Simulation summary

[PET-OMAD-S (machine-learned potential)] AuIn (space group P63/mmc): arithmetic mean of the Voigt and Reuss shear moduli = 16.13 GPa, polycrystalline Young's modulus (Hill) = 45.42 GPa, C11 = 88.48 GPa, C12 = 77.19 GPa, C13 = 68.32 GPa, C33 = 153.2 GPa